First-principles data

1. FeB-type ZrGe, at 2 GPa: GGA-PBEsol volume 18.1 Å^3/atom
2. SrNb2O6 (space group Pbcn): GGA-PBEsol E_form -2.97 eV/atom
3. Pb6CdSnTe8 (space group P2/m): HSE06 hybrid DFT calculated E_gap 0.68 eV
4. Co5CuTi6 (space group Cmmm), in the Co5CuAl6 lattice: HSE06 hybrid DFT electronic DOS in a window of about ±0.4 eV centered on the Fermi energy 0.545 states/eV per atom
5. CsSnI2Br perovskite (space group P4/mmm): r2SCAN meta-GGA (remark: doubtful) total-energy difference E − E_Pmmm -28.85 meV atom⁻¹
6. HI3 (space group P21/m), at 4.5 GPa: r2SCAN+D3(BJ) calculated minimum direct energy gap 0.281 eV
7. Ca2SbH (space group P4/nmm): PBE0 calculated E_gap 1.62 eV
8. KAlTe2 (space group P42/m), (001)-plane biaxial strain: -1.5%: HSE06 hybrid DFT calculated minimum direct energy gap 3.080 eV, directionally averaged hole effective mass (harmonic mean) 0.906 mₑ, strain energy per atom 0.836 meV atom⁻¹, average in-plane stress (tensile positive) -0.177 GPa